compound & space group & case & theory & remark & result \\
\hline
La₃N₂S & No. 164 & - & r2SCAN & - & ΔE_f -1.86 eV/atom \\
BeHg₄S₃Te₂ & No. 160 & - & r2SCAN & without LO-TO splitting & highest optical phonon frequency at Γ 455 cm^-1 \\
TeZn & - & uniaxial [111] strain of +1% & PET-OMat-S (machine-learned potential) & - & strain energy 0.620 meV/atom; applied uniaxial stress (σ > 0 for tension) 0.651 GPa \\
Co₂LaSi & No. 166 & - & HSE06 & - & lowest zone-center optical phonon frequency (negative if imaginary) 75.98 cm^-1 \\